Calculated properties

Formula & Space group & System & Functional & Remark & E_form [eV] \\
\hline
InGa2AlO6 & R3 & neutral In vacancy, 40-atom cell, from the pure elements & PBE & - & 7.39 \\
HgPbS2 & R3m, no. 160 & neutral mercury-on-lead antisite, 28-atom cell, μi = μi(pure element) & LDA & doubtful: it includes the strain energy of another functional's geometry & 0.69 \\
zinc-blende Sn0.5Ge0.5 & - & neutral vacant tin site, tin-rich, 32 atoms/cell & PET-MAD-S 1.6 (machine-learned potential) & - & 2.92 \\
Ba3N & P-31m, no. 162 & neutral vacant nitrogen site, barium-rich, 24 atoms/cell & MACE-MPA-0 (machine-learned potential) & - & 0.46 \\
tungsten mononitride & P-3m1, no. 164 & neutral vacant nitrogen site, tungsten-rich, 36 atoms/cell & PET-MAD-S 1.6 (machine-learned potential) & - & 0.93 \\
ordered W0.75Mo0.25Si2 & P2/m, no. 10 & neutral vacant tungsten site (site 1 of 2), 24-atom cell, μi = μi(pure element) & rev-vdW-DF2 & doubtful: it includes the strain energy of another functional's geometry & 2.94 \\
GaInAl2O6 & R3, no. 146 & neutral vacant oxygen site (3-fold site), 40-atom cell, μi = μi(pure element) & r²SCAN & - & 6.08 \\
HgCsF3 & P4/mmm, no. 123 & neutral interstitial hydrogen atom, (001) biaxial strain ε = +2%, 30-atom cell, relative to the pure elements & r²SCAN & - & 2.53 \\
TiSiC2 & R3m, no. 160 & neutral vacant titanium site, 28-atom cell, μi = μi(pure element) & r²SCAN & doubtful: it includes the strain energy of another functional's geometry & 7.82 \\
Al3As2Sb & P3m1 & neutral As-on-Sb antisite, 54-atom cell, from the pure elements & PBEsol & - & -0.79 \\
GeSi8C3 & P3m1 & neutral Ge-on-Si antisite (site 5 of 8), 36-atom cell, from the pure elements & PET-OMat-S (machine-learned potential) & - & 0.45 \\
Si2SnGeO8 & Cmm2, no. 35 & neutral vacant silicon site (site 2 of 2), 24-atom cell, μi = μi(pure element) & AM05 & doubtful: it includes the strain energy of another functional's geometry & 13.96 \\
cuprite (red copper oxide) & - & neutral vacant copper site, oxygen-rich, 24 atoms/cell & PBE & doubtful: it includes the strain energy of another functional's geometry & -0.65 \\
CsCl-type SiRu & - & neutral vacant silicon site, ruthenium-rich, 32 atoms/cell & SevenNet-l3i5 (machine-learned potential) & - & -0.09 \\
η2-CuAl & - & neutral vacant aluminum site (next to 3 Al and 8 Cu), copper-rich, 30 atoms/cell & PBEsol & - & 1.36 \\
Ge3Si3N8 & P3 & neutral H interstitial, 28-atom cell, from the pure elements & LDA & doubtful: it includes the strain energy of another functional's geometry & 2.02 \\
Na3AgS2 & Ibam & neutral S vacancy, 24-atom cell, from the pure elements & PBE & doubtful: it includes the strain energy of another functional's geometry & 3.23 \\
AlSb & F-43m & neutral Al-on-Sb antisite, 32-atom cell, Al-rich & PBEsol & doubtful: it includes the strain energy of another functional's geometry & 2.13 \\
NaFeAs & P4/nmm & neutral Fe vacancy, 24-atom cell, from the pure elements & PET-OMat-S (machine-learned potential) & - & 0.30 \\
Al6GaP7 & Cm, no. 8 & neutral vacant aluminum site (site 5 of 6), 42-atom cell, μi = μi(pure element) & LDA & doubtful: it includes the strain energy of another functional's geometry & 5.35 \\
ordered Sn0.5Ge0.1Si0.4 & Cm, no. 8 & neutral germanium self-interstitial, 30-atom cell, μi = μi(pure element) & r²SCAN & doubtful: it includes the strain energy of another functional's geometry & 3.16 \\
CdZn5O6 & P3m1 & neutral Zn interstitial, 36-atom cell, from the pure elements & r²SCAN & - & 1.49 \\
InSc5N6 & P-3m1, no. 164 & neutral vacant scandium site (site 3 of 3), 48-atom cell, μi = μi(pure element) & LDA & doubtful: it includes the strain energy of another functional's geometry & 10.20 \\
ordered Ga1.5Al0.5O3 & R3, no. 146 & neutral gallium-on-aluminum antisite, 40-atom cell, μi = μi(pure element) & PBE+D3(BJ) & doubtful: it includes the strain energy of another functional's geometry & 3.01 \\
Cr2Rb3Cl9 & P63/mmc, no. 194 & neutral vacant rubidium site (12-fold site), 28-atom cell, μi = μi(pure element) & PBEsol & - & 4.34 \\
2H-indium(II) selenide & P63/mmc, no. 194 & neutral interstitial oxygen atom, in-plane strain: -4.5% biaxial, plane: (0001), cell size: 32 atoms, μ_In at the In-rich limit & r2SCAN+D4 & doubtful: it includes the strain energy of another functional's geometry & 0.00 \\
ordered Ge0.875Sn0.125 & Pmn21, no. 31 & neutral germanium-on-tin antisite, germanium-rich, 32 atoms/cell & PBEsol & - & 0.26 \\
Mo2SBr2 & Cmcm, no. 63 & neutral interstitial oxygen atom, 30-atom cell, μi = μi(pure element) & r2SCAN+D3(BJ) & - & 0.78 \\
ordered MoSe1.75S0.25 & - & neutral vacant molybdenum site (next to 6 Se) in a sheet, 36-atom cell, μi = μi(pure element) & r²SCAN & doubtful: it includes the strain energy of another functional's geometry & 6.25 \\
delta-MoN & P63mc & neutral O interstitial, 32-atom cell, N-rich & PBE & - & 4.25 \\
Si3C & P-4m2, no. 115 & neutral carbon-on-silicon antisite (next to 2 C), in-plane strain: +1.2% biaxial, plane: (001), cell size: 32 atoms, μ_C at the C-rich limit & MACE-MPA-0 (machine-learned potential) & - & 2.47 \\
Nb2CN & Imm2 & neutral N-on-C antisite, 32-atom cell, from the pure elements & r²SCAN & - & -2.14 \\